Si(OEt)4 adsorbed on β-Si3N4(0001) with 6.0 NH2 and 6.0 NH per nm², associative (non-dissociative) adsorption at 0.67 nm⁻²; rev-vdW-DF2//r2SCAN+rVV10 (remark: not checked against measurements); adsorption energy E_ads (negative = exothermic) -0.73 eV